1. hydroxylated monoclinic HfO2(001), with 7.6 bridging OH per nm², after replacing 1.9 OH per nm² by Br, reaction OH(surface) + 1/2 Br2(g) → Br(surface) + 1/2 O2(g) + 1/2 H2(g), simulation cell with a 1.05 nm² cross-section parallel to the surface: HSE06//r²SCAN+rVV10 (remark: not checked against measurements) mean reaction energy (from zero up to this coverage) 2.04 eV
2. wurtzite ZnO(0001), hydroxylated at 5.6 bridging OH per nm², with Cl substituted for 5.5 OH per nm², reaction OH(surface) + HCl(g) → Cl(surface) + H2O(g), simulation cell with a 1.08 nm² cross-section parallel to the surface: HSE06//r²SCAN+rVV10 (remark: not checked against measurements; the polar slab has an unscreened field) mean reaction energy (from zero up to this coverage) -0.95 eV, mean reaction energy (from 3.7 per nm² up to this coverage) -0.67 eV
3. H-terminated Si(111) (one H per top Si atom) with 2.6 H per nm² replaced by Cl, reaction H(surface) + HCl(g) → Cl(surface) + H2(g), simulation cell with a 1.15 nm² cross-section parallel to the surface: r²SCAN+rVV10 (remark: this method missed its lab check on metals) mean reaction energy (from zero up to this coverage) -0.87 eV, mean reaction energy (from 0.9 per nm² up to this coverage) -0.87 eV
4. initially bare anatase TiO2(101), after replacing 7.8 O per nm² by S, reaction O(surface) + 1/2 S2(g) → S(surface) + 1/2 O2(g), simulation cell with a 1.16 nm² cross-section parallel to the surface: RPBE//r²SCAN+rVV10 (remark: not checked against measurements) mean reaction energy (from zero up to this coverage) 2.22 eV
5. N adsorbed on clean NiAl(110), coverage 8.7 nm⁻², reaction N(g) → N(surface), simulation cell with a 0.92 nm² cross-section parallel to the surface: RPBE//r²SCAN+rVV10 (remark: r2SCAN+rVV10 missed its lab check; a rebuilt layer, which a real surface needn't reach; r2SCAN+rVV10's magnetism here may be an artefact; this coverage is unstable against its neighbours, or a lower structure was missed) mean reaction energy (from zero up to this coverage) -4.90 eV
6. Cu(111) slab, initially bare, with S surface coverage of 13.7 atoms per square nanometre, reaction S(g) → S(surface), simulation cell with a 0.66 nm² cross-section parallel to the surface: r²SCAN+rVV10 (remark: this method missed its lab check; a rebuilt layer, which a real surface needn't reach) mean reaction energy (from zero up to this coverage) -4.06 eV
7. (010) surface of β-Ga2O3, hydroxylated with 5.8 terminal and 5.8 bridging OH groups per nm², following replacement of 0.7 of these groups per nm² with bromine atoms, reaction OH(surface) + 1/2 Br2(g) → Br(surface) + 1/2 O2(g) + 1/2 H2(g), simulation cell with a 1.37 nm² cross-section parallel to the surface: rev-vdW-DF2//r²SCAN+rVV10 (remark: not checked against measurements) mean reaction energy (from zero up to this coverage) 1.33 eV
8. initially bare Si0.5Ge0.5(100), with buckled dimers (p(2×2)), after adsorbing 6.5 F per nm², reaction 1/2 F2(g) → F(surface), simulation cell with a 1.23 nm² cross-section parallel to the surface: rev-vdW-DF2//r²SCAN+rVV10 (remark: r2SCAN+rVV10 missed its lab check on metals; a rebuilt layer, which a real surface needn't reach; one random arrangement of the alloy) mean reaction energy (from zero up to this coverage) -4.24 eV, mean reaction energy (from 4.9 per nm² up to this coverage) -4.17 eV
9. Cl adsorbed on clean InP(110), coverage 4.1 nm⁻², reaction HCl(g) → Cl(surface) + 1/2 H2(g), simulation cell with a 1.47 nm² cross-section parallel to the surface: HSE06//r²SCAN+rVV10 (remark: r2SCAN+rVV10 missed its lab check on metals; a rebuilt layer, which a real surface needn't reach) mean reaction energy (from zero up to this coverage) -0.81 eV
10. InGaZnO4 (amorphous, initially bare) after 2-for-1 substitution of F for O at 3.4 O sites per square nanometer, reaction O(surface) + 2 HF(g) → 2 F(surface) + H2O(g), simulation cell with a 1.16 nm² cross-section parallel to the surface: RPA@PBEsol//r²SCAN+rVV10 (remark: not checked against measurements; a rebuilt layer, which a real surface needn't reach; one patch of a glass that a learned potential made) mean reaction energy (from zero up to this coverage) -1.80 eV
11. Al(110) slab, initially bare, with N surface coverage of 13.3 atoms per square nanometre, reaction NH3(g) → N(surface) + 3/2 H2(g), simulation cell with a 0.90 nm² cross-section parallel to the surface: rev-vdW-DF2//r²SCAN+rVV10 (remark: r2SCAN+rVV10 missed its lab check; a rebuilt layer, which a real surface needn't reach) mean reaction energy (from zero up to this coverage) -1.35 eV
12. initially bare Ge(100), with buckled dimers (p(2×2)), after adsorbing 6.3 HCl per nm², reaction HCl(g) → HCl(surface, split or whole), 1.28 nm² cell: HSE06//r²SCAN+rVV10 (remark: r2SCAN+rVV10 missed its lab check on metals; a rebuilt layer, which a real surface needn't reach) mean reaction energy (from zero up to this coverage) -0.95 eV, mean reaction energy (from 4.7 per nm² up to this coverage) -0.07 eV
13. Mo(110) slab, initially bare, with S surface coverage of 10.7 atoms per square nanometre, reaction S(g) → S(surface), simulation cell with a 0.84 nm² cross-section parallel to the surface: RPBE//r²SCAN+rVV10 (remark: r2SCAN+rVV10 missed its lab check) mean reaction energy (from zero up to this coverage) -4.86 eV
14. rearranged configuration of the OH-covered amorphous Al2O3 surface after exchange of 3.6 OH groups per nm² for F, reaction OH(surface) + HF(g) → F(surface) + H2O(g), simulation cell with a 1.11 nm² cross-section parallel to the surface: rev-vdW-DF2//r²SCAN+rVV10 (remark: not checked against measurements; a rebuilt layer, which a real surface needn't reach; one patch of a glass that a learned potential made) mean reaction energy (from zero up to this coverage) -0.43 eV, mean reaction energy (from 1.8 per nm² up to this coverage) -0.38 eV
15. F-bearing a-SiO2 + 0.7 HF(ads)/nm² in a rearranged geometry, reaction HF(g) → HF(surface, split or whole), simulation cell with a 1.45 nm² cross-section parallel to the surface: HSE06//r²SCAN+rVV10 (remark: not checked against measurements; a rebuilt layer, which a real surface needn't reach; one patch of a glass that a learned potential made) mean reaction energy (from zero up to this coverage) -0.95 eV
16. Ru(0001) slab, initially bare, with Cl surface coverage of 1.3 atoms per square nanometre, reaction 1/2 Cl2(g) → Cl(surface), simulation cell with a 0.76 nm² cross-section parallel to the surface: rev-vdW-DF2//r²SCAN+rVV10 (remark: r2SCAN+rVV10 missed its lab check) mean reaction energy (from zero up to this coverage) -2.55 eV
17. Pt(111) slab, initially bare, with Br surface coverage of 11.2 atoms per square nanometre, reaction HBr(g) → Br(surface) + 1/2 H2(g), simulation cell with a 0.80 nm² cross-section parallel to the surface: rev-vdW-DF2//r²SCAN+rVV10 (remark: r2SCAN+rVV10 missed its lab check; a rebuilt layer, which a real surface needn't reach; r2SCAN+rVV10's magnetism here may be an artefact) mean reaction energy (from zero up to this coverage) -0.58 eV
18. fluorinated bixbyite In2O3(111), with 3.4 bridging F per nm², after adsorbing 2.3 HF per nm², reaction HF(g) → HF(surface, split or whole), 1.78 nm² cell: r²SCAN+rVV10 (remark: not checked against measurements; a rebuilt layer, which a real surface needn't reach) mean reaction energy (from zero up to this coverage) -1.42 eV, mean reaction energy (from 1.1 per nm² up to this coverage) -1.52 eV
19. initially bare monoclinic ZrO2(-111), after replacing 6.8 O per nm² by S, reaction O(surface) + 1/2 S2(g) → S(surface) + 1/2 O2(g), 1.33 nm² cell: HSE06//r²SCAN+rVV10 (remark: not checked against measurements) mean reaction energy (from zero up to this coverage) 1.89 eV
20. SnO2(110) (rutile, initially clean) following 1:2 O-to-Cl exchange of 1.6 O/nm², reaction O(surface) + 2 HCl(g) → 2 Cl(surface) + H2O(g), simulation cell with a 1.29 nm² cross-section parallel to the surface: rev-vdW-DF2//r²SCAN+rVV10 (remark: not checked against measurements; sensitive to the slab's thickness) mean reaction energy (from zero up to this coverage) -2.01 eV, mean reaction energy (from 0.8 per nm² up to this coverage) -2.03 eV
21. initially clean (10-10) surface of AlN after 1.1 N per nm² have each been replaced by 3 Cl, reaction N(surface) + 3/2 Cl2(g) → 3 Cl(surface) + 1/2 N2(g), simulation cell with a 0.93 nm² cross-section parallel to the surface: RPBE//r²SCAN+rVV10 (remark: not checked against measurements) mean reaction energy (from zero up to this coverage) -6.20 eV
22. β-Si3N4(0001) with 6.0 OH and 6.0 NH per nm², after replacing 0.7 OH per nm² by Cl, reaction OH(surface) + HCl(g) → Cl(surface) + H2O(g), simulation cell with a 1.50 nm² cross-section parallel to the surface: rev-vdW-DF2//r²SCAN+rVV10 (remark: not checked against measurements; the starting surface has a lower form) mean reaction energy (from zero up to this coverage) 0.29 eV